* Ba₂Th₃O₈ (P1̄), (201) face: r²SCAN r2SCAN-calculated energy of nondissociative adsorption of H₂ -0.12 eV
* alpha-gallium oxide hydroxide, (100) face: r²SCAN r2SCAN-calculated energy of nondissociative adsorption of H₂ -0.06 eV
* Bi₈S₃ (R3̄m), (011̄11) face: r²SCAN r2SCAN-calculated energy of nondissociative adsorption of H₂ -0.06 eV
* Ca₂Hf₃O₈ (P1̄), (201) face: r²SCAN r2SCAN-calculated energy of nondissociative adsorption of H₂ -0.15 eV
* MgRhSi (Pnma), (101) face: r²SCAN r2SCAN-calculated energy of nondissociative adsorption of H₂ -0.07 eV
* aluminium niobate (I4₁md), (100) face: r²SCAN r2SCAN-calculated energy of nondissociative adsorption of H₂ -0.25 eV
* orthorhombic magnesium silicon nitride, (100) face: r²SCAN r2SCAN-calculated energy of nondissociative adsorption of H₂ -0.20 eV
* orthorhombic dibarium silicate, (100) face: r²SCAN r2SCAN-calculated energy of nondissociative adsorption of H₂ -0.11 eV